Simulation summary

Within ωB97X-D3(BJ), gaseous MoO(NH2)Cl3 is found to have an electric dipole moment of 4.81 D.
Cl at the coincidence interface of Rh(111) with bcc Ta(110) (most stable site, one solute atom per 0.75 nm², matched at 6:5 surface cells, rotated by 19.5°, Ta strained by -0.4% and -2.4%) was studied in r2SCAN meta-GGA (remark: an idealized interface, with no sites tried inside the Ta), where its r_min(Cl–Rh) measured from the solute equals 2.30 Å, its r_min(Cl–Ta) measured from the solute equals 2.43 Å, its Bader charge of the Cl solute equals -0.58 e and its V_Vor(Cl solute) equals 14.5 Å^3.
Within r2SCAN meta-GGA, an N atom (bonded to 4 Ti at 1.98 to 2.19 Å and 1 La at 2.50 Å; bonded to the added La; in the electrode's outer plane) at La on Ti's site (0.5 Å outside the electrode's outer plane) in a stack of monoclinic HfO2(010) slab contacted on both sides by TiN(001), with a surplus of 3.7 O atoms nm⁻² (remark: one small model of the interface) is found to have a Bader charge on N in the ground state of -1.61 e.
a wurtzite-phase AlN(0001) film with top and bottom RhAl(110) electrodes shorted together (single-domain film of 8 cation layers, abrupt interfaces, CsCl-type RhAl coherently strained to the film) was studied in PBEsol on r²SCAN+rVV10 geometries (remark: the same calculation in HSE06 missed its lab check; the electrode is strained by up to 6.4%; sensitive to the k-mesh), where its Schottky barrier for electrons Φ_Bn (P away from the contact) equals 2.62 eV, its electron barrier height for polarization directed toward the interface equals 2.46 eV, its hole Schottky barrier height with polarization pointing away from the interface equals 1.59 eV and its φ_Bp at the interface where P points from the film into the electrode equals 1.76 eV.
Within optB88-vdW//rev-vdW-DF2, the surface step Al(CH3)* + H* → Al* + CH4* on a CoAl(110) surface terminated by both Al and Co (remark: this method puts whole depositions too far uphill) is found to have an energy of reaction with all species adsorbed separately of 0.93 eV.
Within r2SCAN meta-GGA, W at the Cu Σ11 (113) symmetric tilt GB with [1-10] tilt axis (fcc) (on a Cu site at a distance of 1.2 Å from the grain boundary plane, 1 solute atom per 0.85 nm² of boundary) (remark: this method missed its lab check) is found to have an E_seg vs. substitutional solute in bulk Cu (E_seg < 0: segregation favored) of -0.03 eV.
Within harmonic transition-state theory on rev-vdW-DF2, SiF2N(CH3)2* dissociation to SiFN(CH3)2* + F* on Si-terminated IrSi(011) (cell axes ordered b < a < c) (remark: this method missed its lab check on barriers) is found to have a log10 k_fwd (s⁻¹) at 200 °C of 6.1, a log10 k_fwd (s⁻¹) at 300 °C of 7.3, a log10 k_fwd (s⁻¹) at 400 °C of 8.1 and a base-10 logarithm of the per-site reverse rate constant in s⁻¹ at 300 °C and unit coverages of 5.2.
SrTiO3 in its perovskite form (P1 phase, epitaxially strained in the (110) plane to match SrMoO3) was studied in DFT (PBEsol) (remark: not checked against measurements), where its lowest Γ-point optical phonon frequency (20-atom cell, no LO-TO splitting) equals 35 cm^-1 and its highest zone-centre optical phonon frequency in the 20-atom cell without LO-TO splitting equals 806 cm^-1.